Computed values

When C on O's site in monoclinic HfO2 [P21/c] (on the O site with 4 Hf neighbours at a mean 2.20 Å, net spin 1 μB at charge -1 and 0 μB at charge -2) is calculated with DFT-r2SCAN (remark: one charge is never the lowest (negative U); the host also self-traps holes; such energies were too low in their lab check), the vertical PL energy, valence band hole captured by the defect at q = -2 is 1.37 eV and the vertical photoionization energy for hole emission from charge state -1 is 3.20 eV.
We ran DD-r2SCAN on a substitutional Li impurity at the Ga site in β-Ga<sub>2</sub>O<sub>3</sub> [C2/m, No. 12] (Ga site surrounded by 4 O atoms averaging 1.84 Å away, m<sub>tot</sub>(q = 0) = 2 μB, m<sub>tot</sub>(q = -1) = 1 μB) (remark: the host also self-traps holes; such values missed their lab check) and found that its vertical PL energy, valence band hole captured by the defect at q = -1 is 0.86 eV and its vertical photoionization energy for hole emission from charge state 0 is 3.57 eV.
When a substitutional Au impurity at the Si site in α-quartz O<sub>2</sub>Si (μ<sub>tot</sub>(q = -2) = 1 μB, μ<sub>tot</sub>(q = -3) = 0 μB, q = -2 in a metastable atomic configuration) is calculated with DD-r2SCAN (remark: an unsure charge correction; such values missed their lab check), the vertical photoluminescence energy for electron capture at charge -2 is 0.44 eV, the optical ionization energy (vertical) for electron detrapping from charge -3 is 3.61 eV, the vertical PL energy, valence band hole captured by the defect at q = -3 is 6.97 eV and the vertical photoionization energy for hole emission from charge state -2 is 10.14 eV.
When a substitutional Mo impurity at the Si site in 4H-CSi (Si_k site, net magnetic moment 0 μB when the charge is +2 and 1 μB when it is +1) is calculated with HISS (remark: such values missed their lab check), the vertical photoluminescence energy for electron capture at charge +2 is 2.72 eV, the optical ionization energy (vertical) for electron detrapping from charge +1 is 3.47 eV, the vertical PL energy, valence band hole captured by the defect at q = +1 is 0.21 eV and the vertical photoionization energy for hole emission from charge state +2 is 0.96 eV.
When Cr on Zr's site in monoclinic ZrO2 [P21/c] (net spin 3 μB at charge -1 and 4 μB at charge -2) is calculated with DFT-HSE06 (remark: the host also self-traps holes; such energies were too low in their lab check), the vertical PL energy, valence band hole captured by the defect at q = -2 is 2.26 eV.
When a substitutional Sb impurity at the N site in beta-N<sub>4</sub>Si<sub>3</sub> (nitrogen site having 3 silicon neighbours, mean distance 1.74 Å, excess of spin-up over spin-down worth 1 μB at charge +3 and 0 μB at charge +2, charge +2 relaxed to a metastable form) is calculated with DFT-HSE06 (remark: it has rearranged away from the named sites; such energies were too low in their lab check), the vertical photoluminescence energy for electron capture at charge +3 is 4.40 eV and the vertical photoionization energy for hole emission from charge state +3 is 1.36 eV.
We ran DFT-HSE06 on a substitutional Y impurity at the Si site in zinc-blende Si<sub>0.5</sub>Ge<sub>0.5</sub> [F-43m, No. 216] (atomically ordered alloy, net magnetization 0 μB/cell (q = +1), 1 μB/cell (q = 0)) (remark: such energies were too low in their lab check) and found that its vertical photoluminescence energy for electron capture at charge +1 is 0.78 eV and its vertical photoionization energy for hole emission from charge state +1 is 0.31 eV.
When Re on Si's site in diamond cubic Si [Fd-3m] (net spin 2 μB at charge +1 and 1 μB at charge 0) is calculated with DFT-HSE06 (remark: such energies were too low in their lab check), the vertical photoluminescence energy for electron capture at charge +1 is 1.05 eV and the vertical photoionization energy for hole emission from charge state +1 is 0.09 eV.
We ran DFT-HSE06 on a substitutional Ru impurity at the Al site in α-Al<sub>2</sub>O<sub>3</sub> [R-3c, No. 167] (net spin moment: 2 μB for charge +1, 1 μB for charge 0) (remark: such energies were too low in their lab check) and found that its vertical photoluminescence energy for electron capture at charge +1 is 4.37 eV, its optical ionization energy (vertical) for electron detrapping from charge 0 is 6.40 eV, its vertical PL energy, valence band hole captured by the defect at q = 0 is 1.71 eV and its vertical photoionization energy for hole emission from charge state +1 is 3.75 eV.
We ran HISS on a substitutional Ga impurity at the P site in cubic InP [F-43m, No. 216] (net spin moment: 2 μB for charge 0, 1 μB for charge -1) (remark: the spin is unsure; such values missed their lab check) and found that its vertical photoluminescence energy for electron capture at charge 0 is 0.46 eV, its optical ionization energy (vertical) for electron detrapping from charge -1 is 1.06 eV, its vertical PL energy, valence band hole captured by the defect at q = -1 is 0.67 eV and its vertical photoionization energy for hole emission from charge state 0 is 1.27 eV.
We ran DFT-HSE06 on the vacancy-H pair (V<sub>Ga</sub>–H<sub>i</sub>) in wurtzite GaN (net spin moment: 1 μB for charge -1, 0 μB for charge -2) (remark: such energies were too low in their lab check) and found that its vertical photoluminescence energy for electron capture at charge -1 is 0.81 eV, its optical ionization energy (vertical) for electron detrapping from charge -2 is 2.02 eV, its vertical PL energy, valence band hole captured by the defect at q = -2 is 1.19 eV and its vertical photoionization energy for hole emission from charge state -1 is 2.40 eV.
We ran DFT-HSE06 on Au on Ga's site in zinc-blende GaP [F-43m] (net spin 3 μB at charge +1 and 2 μB at charge 0) (remark: the spin is unsure; such energies were too low in their lab check) and found that its vertical photoluminescence energy for electron capture at charge +1 is 2.02 eV and its vertical photoionization energy for hole emission from charge state +1 is 0.23 eV.
When a substitutional Li impurity at the In site in bixbyite In<sub>2</sub>O<sub>3</sub> (In site surrounded by 6 O atoms averaging 2.19 Å away, m<sub>tot</sub>(q = -1) = 1 μB, m<sub>tot</sub>(q = -2) = 0 μB) is calculated with DFT-HSE06 (remark: one charge is never the lowest (negative U); the host also self-traps holes; such energies were too low in their lab check), the vertical PL energy, valence band hole captured by the defect at q = -2 is 0.49 eV and the vertical photoionization energy for hole emission from charge state -1 is 2.55 eV.
When a substitutional Pt impurity at the Ga site in GaInO<sub>4</sub>Zn [P2/m, No. 10] (ordered cation arrangement, net magnetization 1 μB (q = +2), 0 μB (q = +1)) is calculated with DFT-HSE06 (remark: such energies were too low in their lab check), the vertical photoluminescence energy for electron capture at charge +2 is 1.61 eV and the vertical photoionization energy for hole emission from charge state +2 is 1.41 eV.
When a substitutional Ni dopant in diamond-cubic Ge [Fd-3m, No. 227] (net spin moment: 2 μB for charge 0, 1 μB for charge -1) is calculated with DD-r2SCAN (remark: the spin is unsure; such values missed their lab check), the vertical photoluminescence energy for electron capture at charge 0 is 0.43 eV and the vertical photoionization energy for hole emission from charge state 0 is 0.27 eV.
When a substitutional Zr impurity at the La site in A-type La<sub>2</sub>O<sub>3</sub> (μ<sub>tot</sub>(q = +1) = 0 μB, μ<sub>tot</sub>(q = 0) = 1 μB, q = +1 in a metastable atomic configuration) is calculated with HISS (remark: the host also self-traps holes; such values missed their lab check), the vertical PL energy, valence band hole captured by the defect at q = 0 is 4.18 eV.